SbNi2GaO6 (#146) by SCAN+rVV10 → electron band mass 0.31 m_0
AgHgSI (Pmma), +1.6% biaxial strain in the (001) plane by r2SCAN → electron band mass 0.26 m_0
LaLu2TaO7 (#63) by SCAN+rVV10 (remark: doubtful) → electron band mass 1.12 m_0
AuRhO2 (#166) by r2SCAN → electron band mass 0.54 m_0